Simulation summary

| formula | symmetry | method | theoretical band gap [eV] |
|---|---|---|---|
| YPd4Au3O12 | Im-3 | HSE06 hybrid DFT | 0.00 |